Within r²SCAN-D4/SMD//B3LYP-D4 with no outer waters, the aqueous equilibrium [Fe(H2O)6]³⁺ + C10H12N2O8⁴⁻ ⇌ [Fe(C10H12N2O8)(H2O)]⁻ + 5 H2O (ligand, in any protonation state: ethylenediaminetetraacetate) (remark: the same calculation in ωB97M-V/SMD missed its lab check; the method's mean absolute error on like measurements is 8.8 log units; a ligand is largely a radical, so the oxidation state is only formal) is found to have a log10 of the binding constant at 25 °C of 73.9.

the H⁻ + IrO⁺ ion-pair channel of gas-phase Ir(O)H under electron impact was studied in r²SCAN-D4//ωB97X-D3(BJ) (remark: not checked against measurements), where its thermochemical threshold energy at 0 K equals 11.80 eV.

Within HISS, interstitial Mo in monoclinic HfO2 in P21/c (net spin 1 μB at charge +3 and 2 μB at charge +2, in a metastable form at charge +2) (remark: a lower electronic state was found; the host also self-traps holes; such barriers missed their lab check, and real ones can be far lower) is found to have a Marcus capture barrier (hole capture at charge +2) of 0.78 eV.

Yb-doped wurtzite AlN with Yb on 4.17% of cation sites (zero external stress, random alloy modelled by one Al<sub>46</sub>Yb<sub>2</sub>N<sub>48</sub> SQS, no domain walls) was studied in PBEsol (remark: not checked against measurements), where its elastic constant C11 equals 358 GPa, its elastic constant C12 equals 136 GPa, its elastic constant C13 equals 112 GPa, its elastic constant C33 equals 328 GPa and its elastic constant C44 equals 105 GPa.

Si<sub>2</sub>Cl<sub>6</sub> adsorption complex on hydroxylated rutile SnO<sub>2</sub>(110) (4.7 terminal OH/nm², 4.7 bridging OH/nm²) (associative (non-dissociative) adsorption at 0.78 nm⁻²) was studied in r²SCAN+rVV10 (remark: at best metastable, as a reacted form is lower in r2SCAN+rVV10), where its shortest hydrogen bond (O-H···Cl, from the surface's H to the acceptor) equals 2.54 Å, its largest change in Si-Si bond length on adsorption equals 0.036 Å and its largest change in Si-Cl bond length on adsorption equals 0.006 Å.

A Zn atom (bonded to 2 C, and to O of the surface) of intact adsorbed ZnMe2 on amorphous InGaZnO<sub>4</sub> with a surface OH density of 6.9 nm⁻² (0.86 nm⁻² coverage) was studied in r²SCAN+rVV10 (remark: one small patch, and a learned potential made the glass; the surface is metastable, as it has a lower form), where its shortest bond length Zn-C equals 1.95 Å, its longest bond length Zn-C equals 1.97 Å, its bond length Zn-O (to the surface) equals 2.12 Å and its height above the adsorbate-free surface's top heavy atom equals 0.3 Å.

Within RPBE//r²SCAN+rVV10, the reaction Mo(MeCp)(CO)2(NO) → O* + C8H7MoNO2* (Mo(MeCp)(CO)2(NO) = dicarbonyl(methylcyclopentadienyl)(nitrosyl)molybdenum) on pristine TiN(100) (surface cell area 1.16 nm²) (remark: not checked against measurements) is found to have a reaction energy (from the separated reactants to the adsorbed products, with the surface annealed) of -1.81 eV.

Within LDA, polar orthorhombic (Pca21) ZrO<sub>2</sub> with Ce on 6.25% of the cation sites (polar-phase (111) in-plane lattice, ε<sub>∥</sub> = +2%, this phase in its lowest-energy epitaxial orientation, single quasirandom Zr<sub>30</sub>Ce<sub>2</sub>O<sub>64</sub> supercell) (remark: not checked against measurements) is found to have a calculated band gap (counting any defect levels) of 2.08 eV.

Within r²SCAN+rVV10, wurtzite AlN (stress-free) is found to have a lattice constant a of 3.104 Å and a lattice constant c of 4.973 Å.

Within r²SCAN+rVV10, a freestanding ZrO<sub>2</sub> membrane with (010) faces and 8 cation layers, derived from the polar oIII polymorph (Pca2_1) (c-axis polarization, 2 H<sub>2</sub>O added to each side of the slab, in-plane cell area 27 Å²) (remark: not checked against measurements; sensitive to the arrangement of H) is found to have a magnitude of the difference between its faces' vacuum levels of 0.00 eV and a change in ionisation energy from the bare film (from the bulk band edge, mean of both faces) of -0.41 eV.

Within RPBE//r²SCAN+rVV10, the removal of one surface atom as CuO(g) on O/Cu(110) with 16.7 O atoms nm⁻² adsorbed on the originally clean surface (0.72 nm² supercell) (remark: not checked against measurements; a rebuilt layer, which a real surface needn't reach; an upper bound; r2SCAN+rVV10's magnetism here may be an artefact) is found to have a removal energy (at the easiest site found, with any ligands taken from the surface) of 4.03 eV.

Substitutional chlorine on the arsenic site in c-BAs (neutral defect with 2 unpaired electrons) was studied in PBEsol (partly with r²SCAN force constants) + T-matrix and Boltzmann transport (remark: the same calculation in r2SCAN missed its lab check; leaves out scattering by the defect's spin or reorientation; from a small supercell, whose images affect the defect strongly), where its threshold defect concentration (lowering the lattice thermal conductivity at 300 K by 10%) equals 6.1e+17 cm⁻³ and its threshold defect concentration (lowering the lattice thermal conductivity at 300 K by 50%) equals 6.1e+18 cm⁻³.